ordered Sc0.5In0.125Ga0.375N (space group #156), neutral Ga-site vacancy (site 2 of 3), 48-atom simulation cell, with respect to the elemental phases / HSE (remark: doubtful: it includes the strain energy of another functional's geometry) / formation energy: 7.44 eV
ordered Mg0.4Cd0.2Hg0.4Te (space group #21) / HSE / energy of mixing from Mg2Cd3Te5 and Mg2Hg3Te5 in the I-4m2 structure: 1.390 meV/atom
Ir2O6Y (space group #162), (11-20) facet, d_slab = 5.2 Å / r²SCAN (remark: not the ground state) / surface energy: 1.45 J/m²
Al2CuTi3 (space group #10) / EAM (force field) / bulk modulus: 100 GPa